Computed values

rhombohedral Ag₂MnO₂ in R-3m, No. 166, transition: Néel; PBE disordered spins, mean field; mean-field Néel temperature from disordered spins: 556 K